Computed values

1. InGaSe3 (space group Cc, No. 9), (010) slab, film thickness 17.9 Å: SOGGA electron affinity 4.7 eV
2. La3Bi2S (space group P-3m1, No. 164): MACE-MPA-0 (machine-learned potential) lowest zone-center optical phonon frequency (negative if imaginary) 57.87 1/cm
3. KNaSmNbO5 (space group P4/nmm, No. 129): DFT (PBEsol) a-axis lattice constant 5.646 angstrom, unit-cell parameter c 8.241 angstrom, mass per unit volume 4.871 g/cm^3, mean NN distance 2.113 angstrom, minimum distance between any two atoms 1.845 angstrom
4. AlB7P6As2 (space group P3m1, No. 156), neutral boron-on-phosphorus antisite (site 1 of 6), 48 atoms/cell: DFT (r2SCAN) mean outward relaxation of the nearest neighbours around the defect -0.142 angstrom, largest host-atom relaxation distance 0.162 angstrom
5. Sc3Pd12Sb (space group P4/mmm, No. 123), neutral palladium vacancy (site 1 of 5), 32 atoms/cell: DFT (PBEsol) average DOS within approximately ±0.4 eV of the Fermi level 0.502 states/eV per atom
6. Hf2C (space group R-3m, No. 166), (11-20) slab, film thickness 8.1 Å: DFT (r2SCAN) workfunction 3.3 eV
7. Zn2TaNb3N8 (space group R-3m, No. 166): mBEEF (remark: doubtful: the cell and its end members may not have kept one structure) E_mix (ref. ZnTa2N4 and ZnNb2N4, both Fd-3m) 0.222 meV per atom
8. ZrVNi (space group Amm2), neutral V-on-Ni antisite (next to 2 Ni, 4 V and 6 Zr), 36-atom cell: DFT (PBEsol) average DOS within approximately ±0.4 eV of the Fermi level 1.192 states/eV per atom